First-principles data

Ti₄Ag₄Cu₄AlGa₃ [P4̄3m, cubic] was studied in DFT (r2SCAN), where its ρ_calc equals 7.729 g/cm3, its average nearest-neighbor distance equals 2.681 Å, its a-axis length equals 6.207 Å, its Al–neighbour distance averaged over the 8 closest atoms equals 2.676 Å and its Ga–neighbour distance averaged over the 8 closest atoms equals 2.692 Å.
Within hybrid DFT (HSE06), the HgGeS (112̄0) surface [P3m1, trigonal] (5.3 Å film) is found to have an ionization potential of 5.71 eV.
Within PBEsol+DMFT, Fe₅CoNi₄ [P4/mmm, tetragonal] is found to have a computed electronic band gap of 0.00 eV.
The (10-10) surface of Hf6AlAs2 [P-62m] (18.8 Å film) was studied in rev-vdW-DF2, where its E_vac − EF equals 3.94 eV.
Ca₂Pb₂Te₃S [I4/mmm, tetragonal] was studied in MACE-MPA-0 (machine-learned potential) (remark: doubtful: the cell and its end members may not have kept one structure), where its E_mix (ref. CaPbTe₂ and CaPbS₂, both P4/mmm) equals 41.74 meV per atom.
the MnFe₂Ni₃ (110) surface [Amm2, orthorhombic] (7.4 Å film) was studied in hybrid DFT (HSE06), where its total magnetic moment per atom equals 2.07 Bohr magnetons per atom.
A (100) film of Zr2ZnIn (about 11 Å thick ({110} on the underlying tetragonal axes), with Cd for the outermost In) was studied in hybrid DFT (HSE06), where its E_vac − EF equals 3.89 eV.
Neutral antisite Mo on the Si sublattice (site 3 of 3) in MoCo₃Si₅ [I4̄m2, tetragonal] (36-atom cell, from the pure elements) was studied in hybrid DFT (HSE06) (remark: doubtful: it includes the strain energy of another functional's geometry), where its defect formation energy equals 1.34 eV.